First-principles data

compound  space group  system  functional  remark  result
GeLaRu3Si  #188  -  r2SCAN meta-GGA  -  electronic DOS in a window of about ±0.4 eV centered on the Fermi energy 0.747 states/eV per atom
Fe3Ni3O8  #44  +1.6% uniaxial strain along [001], other dimensions held  DFT (PBEsol)  doubtful  electronic DOS in a window of about ±0.4 eV centered on the Fermi energy 0.588 states/eV per atom; spin polarization P close to the Fermi level -86.17 %; largest single-site spin moment (m_max) 3.159 μB; total energy per atom referenced to zero strain 1.842 meV/atom; tension-positive uniaxial stress 4.282 GPa
CrTi6C4Al  P-6m2  -0.5% biaxial strain in the (0001) plane  DFT (PBEsol)  -  electronic DOS in a window of about ±0.4 eV centered on the Fermi energy 0.457 states/eV per atom; spin polarization P close to the Fermi level 5.14 %; largest single-site spin moment (m_max) 2.502 μB
CuGe2O6Zn3  #99  -  rev-vdW-DF2  doubtful  electronic DOS in a window of about ±0.4 eV centered on the Fermi energy 0.155 states/eV per atom
CFeO2Sr  #123  spins alternating (001) planes  MS2  -  electronic DOS in a window of about ±0.4 eV centered on the Fermi energy 0.432 states/eV per atom; largest single-site spin moment (m_max) 1.773 μB
Hf2TaC3  C2/m  -  r2SCAN meta-GGA  -  electronic DOS in a window of about ±0.4 eV centered on the Fermi energy 0.211 states/eV per atom; total energy minus that of the C2/m configuration in which 50% of pairs are unlike -1.975 meV/atom
HfNb2N3  P4/mmm  -  revPBE  -  electronic DOS in a window of about ±0.4 eV centered on the Fermi energy 0.450 states/eV per atom
BiGeSbTe4  #12  -1% biaxial strain in the (001) plane  r2SCAN meta-GGA  doubtful: the average over energy may be far from the value at the Fermi level itself, and can even change the other way  electronic DOS in a window of about ±0.4 eV centered on the Fermi energy 0.400 states/eV per atom